Calculated properties

bixbyite In2O3 in Ia-3, Mo on In's site next to interstitial O, charge +1, on the In site with 6 O at 2.13 to 2.23 Å by r²SCAN (remark: such values missed their lab check) -> initial-state O 1s BE shift vs. pristine bulk (one atom, 4.0 Å from defect center) 0.57 eV
subsurface F_i in TaSi₂(101̄2) (Si termination), the most weakly bound atom of an adsorbed layer of 4.9 F atoms/nm² (5 per cell), with the others left on the surface, most stable site 2.15 to 4.3 Å deep by RPBE on rescaled rev-vdW-DF2 geometries (remark: the same calculation in rev-vdW-DF2 missed its lab check on pure metals; a host atom moved far off its site) -> E_rel with respect to F_ads 3.95 eV
Mo(CO)₃(NH₃) → Mo(CO)₂(NH₃) + CO (gas phase) by CCSD(T)//ωB97X-D3(BJ) (remark: not checked against measurements; a ground state's spin is unsure) -> energy required to break the bond at T = 0 K 2.51 eV
cubic silicon carbide (SiC) in F4̄3m, scandium on the silicon sublattice at the Si-core 90° Shockley partial dislocation, Burgers vector 1/6⟨112⟩, line along ⟨110⟩, glide plane (111), core structure: glide set, with the double-period reconstruction, one defect per 12.3 Å of line by r²SCAN -> nearest-neighbour distance of Sc in the bulk, charge state -1 2.10 Å, q_Löwdin(Sc), bulk, defect charge -1 1.04 e
2H-aluminum nitride, C substitutional on N, charge +5, C relaxed off the site, like an interstitial beside a vacancy, no free-carrier scattering, 1e20 defects/cm³, averaged over directions by PBEsol (partly with r2SCAN force constants) + T-matrix and Boltzmann transport (remark: the same calculation in r2SCAN missed its lab check on dopants that give free carriers; the defect's scattering is probably a little low) -> lattice thermal conductivity κ_L at 200 K 116 W/m-K, lattice thermal conductivity κ_L at 400 K 69.5 W/m-K, lattice thermal conductivity κ_L at 600 K 53.1 W/m-K
chlorine substituting for oxygen in amorphous indium gallium oxide with In:Ga = 1:1, charge +1, as a chloride ion, with Cl bonded to In at 2.50 Å, Ga at 2.50 Å, Ga at 2.53 Å, In at 2.82 Å by r²SCAN (remark: a learned potential made the glass) -> highest defect-mode frequency in the harmonic, fixed-host approximation 300 cm⁻¹, net Bader charge of that chlorine atom -0.65 e
wurtzite gallium nitride in P6₃mc, defect pair of a F substitutional on N and a P substitutional on N, charge +1, spin 1/2, about C1 symmetry, nucleus: Ga with 4 N at 1.93 to 1.95 Å, 5.17 Å from the atom with the most spin by DD-PBE0 on HSE06 geometries (remark: this charge is never the stable one) -> spin-up minus spin-down electron count in the atom's Voronoi cell 0.007 electrons
reaction TiCpCl3* → Ti(cyclo[CCHCHCHCH])Cl3* + H* on Al-terminated γ-TiAl(110) precovered with 6.6 H per nm², 1.37 nm² cell by RPBE//rev-vdW-DF2 (remark: the layer has a lower arrangement that the search missed; counts from the reactant's rearranged layer; the top may be too high, as its layer is in a higher form than the reactant's; it binds differently on the clean surface) -> transition-state destabilization relative to the clean surface, both energies referenced to the gas (positive = less stable) -0.58 eV